Cs3RbAs4H4 (P1) by HSE → computed VBM–CBM gap 1.14 eV